DFT results

## Co6Cu2AgAl6 (Fmmm)
PBEsol+DMFT results
calculated band-gap energy: 0.00 eV

## Sr3PbSn2O9 (P-3m1), in the Ba3PbSn2O9 lattice
M06-SX results
calculated band-gap energy: 2.06 eV

## Sr5Bi2OTe (P4/mmm)
HSE results
calculated band-gap energy: 1.40 eV

## delafossite copper aluminum dioxide (R-3m), +1% [0001] uniaxial strain
GGA-PBEsol results
calculated band-gap energy: 1.77 eV

## H3CdSBr3 (P1), in the H3CdSI3 lattice
HSE06+D3(BJ) results
calculated band-gap energy: 3.88 eV

## NbNi2 (Fd-3m), -1.6% biaxial strain in the (001) plane
MN15-L results
calculated band-gap energy: 0.00 eV

## Ta8CP3 (P422)
GAM results
calculated band-gap energy: 0.00 eV

## BaBiN3 (Pm-3m), in the BaBiO3 lattice
HSE12 results
calculated band-gap energy: 0.00 eV

## Pb3Zn4S5Se2 (R3m)
r²SCAN results
calculated band-gap energy: 0.41 eV

## C10H14MgN4O8 (P-1), +1.5% equibiaxial strain in (001)
mBEEF results
calculated band-gap energy: 3.63 eV

## InBi (indium monobismuthide) (P-6m2), +1% [0001] uniaxial strain
DFT-LDA results
calculated band-gap energy: 0.00 eV

## Zn4NiCuGa2 (P4/mmm)
MGGAC results
calculated band-gap energy: 0.00 eV

## Ga3AlTeSe3 (P3m1), pressurized to 4 GPa
HSE06+D3 results
calculated band-gap energy: 1.13 eV

## Sn7C6Si (R3m)
r²SCAN results
calculated band-gap energy: 0.00 eV

## Nb2Re2S7Te (Pm), +1.5% [010] uniaxial strain
HISS results
calculated band-gap energy: 1.08 eV

## CaSnS2 (Fd-3m)
HSE results
calculated band-gap energy: 2.31 eV

## SnS (Cmcm), on the lattice of ZnS
HSE results
calculated band-gap energy: 0.00 eV
lab value: unstrained SnS (herzenbergite, Pnma): band gap = 1.1 eV (indirect)

## La2MnZnAs2S2 (P-4m2), +1% equibiaxial strain in (100)
HSE results
calculated band-gap energy: 0.88 eV

## B3P2As (Pmm2), pressurized to 16 GPa
HSE results
calculated band-gap energy: 1.80 eV

## Ca2Ni3CuSnSi (P3m1)
AM05 results
calculated band-gap energy: 0.00 eV

## Pb5Se2S2Te (Immm), in the Ba5Se2S2Te lattice
M05 results
calculated band-gap energy: 1.69 eV

## MnCoCdSi (P4mm)
GGA-PBEsol results
calculated band-gap energy: 0.00 eV

## Ti4CoGa3 (P4/mmm)
HSE12 results
calculated band-gap energy: 0.00 eV

## Ca2ZrTiN4 (P4mm)
HSE results
calculated band-gap energy: 2.18 eV